{"formula": "SrV10O15", "sg": "Cmce, orthorhombic", "xc": "r2SCAN+U", "mean Bader effective charge QB of Sr [e]": 1.71, "mean Bader effective charge QB of V [e]": 1.84, "mean Bader effective charge QB of O [e]": -1.34}
{"formula": "tungsten pentoxide", "sg": "P2/m, monoclinic", "xc": "r2SCAN+U", "mean Bader effective charge QB of W [e]": 2.90, "mean Bader effective charge QB of O [e]": -1.16}
{"formula": "In7Te10", "sg": "R32, rhombohedral", "xc": "r2SCAN+rVV10", "mean Bader effective charge QB of In [e]": 0.77, "mean Bader effective charge QB of Te [e]": -0.54}
{"formula": "TlSrCrCl6", "sg": "P-31c, trigonal", "xc": "r2SCAN+U+rVV10", "mean Bader effective charge QB of Tl [e]": 0.79, "mean Bader effective charge QB of Sr [e]": 1.64, "mean Bader effective charge QB of Cr [e]": 1.67, "mean Bader effective charge QB of Cl [e]": -0.68}